DFT results

rubidium gold copper selenide (Rb2AuCuSe2) (C2/m, monoclinic)
functional: HSE06
calculated bandgap: 2.37 eV

intermetallic TiTaCu2 (P2/m, monoclinic)
functional: HSE06
calculated bandgap: 0.00 eV

BiGeSeTe2 (C2, monoclinic)
functional: DD-r2SCANH
calculated bandgap: 0.83 eV

As2GaIn4Sb3 (R3m, rhombohedral)
functional: B3PW91
calculated bandgap: 0.00 eV

AsLiN2 (I-42d, tetragonal)
functional: HSE06
calculated bandgap: 5.14 eV

intermetallic InLaPt4 (F-43m, cubic)
functional: LDA (VWN)
calculated bandgap: 0.00 eV

Cs2NiF5 (P4/mmm)
functional: HISS
calculated bandgap: 4.77 eV

intermetallic NbCuNi6 (Cmmm, orthorhombic)
functional: vdW-DF2
calculated bandgap: 0.00 eV

zirconium tin oxide (ZrSnO4) (P212121, orthorhombic)
functional: DD-RSH-CAM
calculated bandgap: 5.35 eV

lutetium silver oxide (LuAgO) (P4/nmm, tetragonal)
functional: HSE06
calculated bandgap: 0.00 eV

C4Ge3Ti (P3m1, trigonal), constrained to the TiSi3C4 lattice
functional: HISS
calculated bandgap: 1.57 eV

intermetallic Ti2RuZn (P4/mmm, tetragonal)
functional: HSE06
calculated bandgap: 0.00 eV

lanthanum platinum germanide (LaPt2Ge2) (I4/mmm, tetragonal)
functional: HISS+SOC
calculated bandgap: 0.00 eV
measured: LaPt2Ge2 (P21/c): band gap = 0 eV (a metal, no gap)

intermetallic Zr2MgIn (Pmmm, orthorhombic), constrained to the Zr2ZnIn lattice
functional: GGA-PBEsol
calculated bandgap: 0.00 eV

barium tin telluride (BaSnTe2) (R-3m, rhombohedral)
functional: GW (G₀W₀@r2SCAN)
calculated bandgap: 1.88 eV

BrIPb (C2/m, monoclinic)
functional: DD-RSH-CAM
calculated bandgap: 3.63 eV